{"compound": "copper indium oxide (01-12) with a nickel monoboride (111) overlayer", "method": "r2SCAN+rVV10 with HSE06 band edges", "remark": "this method failed a lab check: a barrier's change between two metals on one substrate", "electron barrier [eV]": 0.75, "hole barrier [eV]": 0.94}
{"compound": "hexagonal cadmium selenide (10-10) with a tantalum disilicide (0001) overlayer", "method": "r2SCAN+rVV10 with HSE06 band edges", "remark": "this method failed a lab check: a barrier's change between two metals on one substrate", "electron barrier [eV]": 0.12, "hole barrier [eV]": 1.34}
{"compound": "La2Pd2O5 (110) with a PdCoO2 (0001) overlayer", "method": "r2SCAN+rVV10 with HSE06 band edges", "remark": "this method failed a lab check: a barrier's change between two metals on one substrate", "electron barrier [eV]": 1.04, "hole barrier [eV]": 1.82}
{"compound": "lanthanum gallate (001) with a platinum silicide (101) overlayer", "method": "r2SCAN+rVV10 with HSE06 band edges", "remark": "this method failed a lab check: a barrier's change between two metals on one substrate", "electron barrier [eV]": 2.42, "hole barrier [eV]": 3.09}
{"compound": "Nb3Au/aluminum phosphide (001) interface", "method": "r2SCAN with HSE06 band edges", "remark": "this method failed its lab check", "electron barrier [eV]": 0.55, "hole barrier [eV]": 1.71}
{"compound": "barium aluminate (0001) with a gold (111) overlayer", "method": "r2SCAN+rVV10 with HSE06 band edges", "remark": "this method failed a lab check: a barrier's change between two metals on one substrate", "electron barrier [eV]": 2.86, "hole barrier [eV]": 2.77}
{"compound": "Pt3Zn/c-BN (001) interface", "method": "r2SCAN with HSE06 band edges", "remark": "this method failed its lab check", "electron barrier [eV]": 3.91, "hole barrier [eV]": 1.87}
{"compound": "terbium oxytelluride (103) with a triiron silicide (110) overlayer", "method": "r2SCAN+rVV10 with HSE06 band edges", "remark": "this method failed a lab check: a barrier's change between two metals on one substrate; 4f levels left out", "electron barrier [eV]": 0.30, "hole barrier [eV]": 1.46}
{"compound": "AlGaAs2 (100) [zincblende (110)] with a diplatinum silicide (112) overlayer", "method": "r2SCAN+rVV10 with HSE06 band edges", "remark": "this method failed a lab check: a barrier's change between two metals on one substrate", "electron barrier [eV]": 0.98, "hole barrier [eV]": 0.77}
{"compound": "Er3Si5/Si interface with Er3Si5(11-21) ∥ Si(001)", "method": "DFT (r2SCAN)", "remark": "an idealized interface; this method failed its lab check", "electron barrier [eV]": 0.58, "hole barrier [eV]": 0.20}
{"compound": "a-Ga0.9Y0.1O1.29N0.14/gallium nitride stack", "method": "r2SCAN with hybrid band edges", "remark": "a learned potential made the glass; this method failed a lab check: barrier for electrons", "electron barrier [eV]": 0.539}
{"compound": "ScAlN2 (010) [wurtzite (10-10)] with a titanium ditelluride (0001) overlayer", "method": "r2SCAN+rVV10 with HSE06 band edges", "remark": "this method failed a lab check: a barrier's change between two metals on one substrate", "electron barrier [eV]": 3.42, "hole barrier [eV]": 0.79}
{"compound": "germanium monosulfide (100) with an yttrium antimonide (100) overlayer", "method": "r2SCAN+rVV10 with HSE06 band edges", "remark": "this method failed a lab check: a barrier's change between two metals on one substrate", "electron barrier [eV]": 0.86, "hole barrier [eV]": 0.83}
{"compound": "hexagonal silicon nitride (10-10) with a dititanium nitride (210) overlayer", "method": "r2SCAN+rVV10 with HSE06 band edges", "remark": "this method failed a lab check: a barrier's change between two metals on one substrate", "electron barrier [eV]": 3.11, "hole barrier [eV]": 2.68}
{"compound": "interface between palladium (111) and lead(II) oxide (001)", "method": "r2SCAN+rVV10 with HSE06 band edges", "electron barrier [eV]": 0.97, "experimental value": "Pd on PbO: Schottky barrier for electrons = 0.96 eV (300 K)"}
{"compound": "interface between Cu3Au (111) and beryllium aluminate (100)", "method": "r2SCAN+rVV10 with HSE06 band edges", "electron barrier [eV]": 5.12}